First-principles data

Crystal; Functional; Shortest bond from adsorbate Si to surface Ta [Å]; Shortest bond from adsorbate Si to surface Si [Å]; F-Si bond length within the adsorbate [Å]; Si-Cl bond length within the adsorbate [Å]
SiClF* on Si-terminated TaSi2(10-12); rev-vdW-DF2; 2.51; 2.59; 1.61; 2.07